DFT results

1. orthorhombic silicon(IV) selenide: HSE06 calculated minimum direct band gap 2.93 eV
2. NbOsSn (F-43m): PBEsol, Reuss's bound at 300 K Reuss-averaged bulk modulus at 300 K (PBEsol) 178 GPa
3. Nb<sub>5</sub>B<sub>8</sub>Cl<sub>2</sub> (Immm), wavelength: 633, thickness: 10: r2SCAN+rVV10, for the best-conducting or the mean polarisation lowest plasmon energy for the electric field along the most conductive direction or averaged over directions 22.86 eV
4. SbTe (P-3m1): r2SCAN+rVV10 volume per atom 32.4 Å3/atom
5. TiReRuGa (F-43m): r2SCAN, for the best-conducting or the mean polarisation lowest plasmon energy for the electric field along the most conductive direction or averaged over directions 10.23 eV
6. NaAlTe2 (I4/mcm): PBE volume per atom 29.7 Å3/atom
7. Mo<sub>2</sub>Ga<sub>2</sub>C (P-3m1): r²SCAN enthalpy of formation 0.01 eV per atom
8. KSnVO<sub>4</sub> (P2<sub>1</sub>3): r2SCAN+rVV10 ρ 3.60 g/cm3, cohesive energy (E<sub>coh</sub>) 5.07 eV per atom
9. lead bromide chloride (PbBrCl) (Pnma): rev-vdW-DF2 volume per atom 27.5 Å3/atom
10. LiTiSiAs (P4/nmm): PBEsol with the coupling to phonons linear specific heat coefficient 2.99 mJ/(mol K²)
11. ZnSb<sub>2</sub>Br<sub>2</sub> (R-3m): r2SCAN with independent particles and rev-vdW-DF2's gap electronic contribution to the relative permittivity at the independent-particle level 9.91, polarization anisotropy of the absorption onset 0.33 eV
12. dibarium nitride (Ba<sub>2</sub>N) (R-3m): r²SCAN total solar absorptance of a smooth, flat surface 73 %, T<sub>vis</sub> (daylight, 200 nm thick film) 1 %